Simulation summary

| formula | symmetry | method | remark | enthalpy of formation [eV/atom] |
|---|---|---|---|---|
| InAuSn | I4/mmm | AM05 | - | -0.08 |
| CsMgAuSe2 | Cmme | DFT-LDA | doubtful: it includes the strain energy of another functional's geometry | -0.95 |
| TaRuRhGa | F-43m | DFT (r2SCAN) | - | -0.58 |
| CsInBr3 | Fm-3m | SCAN+rVV10 | - | -1.56 |
| ordered In0.75Ga0.25Sb | R3m | rev-vdW-DF2 | doubtful: it includes the strain energy of another functional's geometry | -0.07 |
| La2InCuSi2 | P-6m2 | vdW-DF-cx | - | -0.52 |
| Pb2CdSnSe4 | R3m | BLYP | - | -0.53 |
| La2ScAg3 | P4/mmm | mBEEF | - | -0.34 |
| Cu3InC | Pm-3m | SevenNet-l3i5 (machine-learned potential) | - | 0.39 |
| ordered In0.8Ga0.2As | Imm2 | SOGGA11 | - | -0.17 |
| Pb4CdSe5 | I4/m | hybrid DFT (HSE06) | - | -0.60 |
| ordered Mg0.5Zn0.5PbAs2 | I-4 | DFT (r2SCAN) | - | -0.20 |
| Ca4MgSe5 | R-3m | hybrid DFT (HSE06) | doubtful: it includes the strain energy of another functional's geometry | -2.03 |
| BaAs2O4 | R-3m | rVV10 | - | -1.66 |
| BaSrCrTaO6 | F-43m | TM | not the ground state | -2.95 |
| K2Li2ZrSe4 | C2/m | DFT (PBEsol) | - | -1.32 |